amorphous InGaZnO4 of low density (5.24 g/cm³), O atom (bonded to 2 Ga and 1 Zn at 1.81 to 1.99 Å), defect-free, quenched sample 4 by r²SCAN (remark: such values missed their lab check; a learned potential made the glass) → ¹⁷O QCC (C_Q) 4.99 MHz, quadrupolar asymmetry 0.52